| Formula | Symmetry | Theory | Remark | net magnetization [Bohr magnetons per atom] |
|---|---|---|---|---|
| YMnTe3 (yttrium manganese telluride) | Cmcm | HSE06+D3 | the magnetic order is undecided | 0.80 |